Task: estimate the DFT-HSE06 result for substitutional carbon neighboring substitutional sulfur in silicon-I (charge +1, spin 1/2, about C3v symmetry, nucleus: Si with 4 Si at 2.35 to 2.36 Å, 5.53 Å from the atom with the most spin, mean of 3 alike) (remark: sensitive to the k-mesh; rough, as it's sensitive to the k-mesh; the isotropic part lacks core polarization).
Answer: principal ²⁹Si hyperfine value (smallest in size) -6.59 MHz, principal ²⁹Si hyperfine value (middle in size) -7.01 MHz and principal ²⁹Si hyperfine value (largest in size) -12.5 MHz